Simulation summary

DFT (r2SCAN) run on K₄AgAuBi₂ [C2/m] (remark: doubtful: it includes the strain energy of another functional's geometry) finished: formation energy = -0.47 eV per atom
PET-OMat-S (machine-learned potential) run on TiVSi₄ [F222] finished: formation energy = -0.52 eV per atom
DFT (PBEsol) run on TiV₂C₃ [Immm] finished: formation energy = -0.66 eV per atom
SevenNet-0 (machine-learned potential) run on Cu₂Al₃ [R3̄m] finished: formation energy = -0.12 eV per atom
AM05 run on ordered Sn₀.₂Ge₀.₁Si₀.₇ [Cm] (remark: doubtful: it includes the strain energy of another functional's geometry) finished: formation energy = 0.09 eV per atom
MACE-MPA-0 (machine-learned potential) run on ZrSnSe₂S₂ [P2/m], sheet, 1 layer (remark: doubtful: it includes the strain energy of another functional's geometry) finished: formation energy = -0.85 eV per atom
DFT (PBE) run on TiWTa4Al18 [Cmmm] finished: formation energy = -0.30 eV per atom
DFT (PBEsol) run on SnGe₂Te₃ [Cm] finished: formation energy = -0.15 eV per atom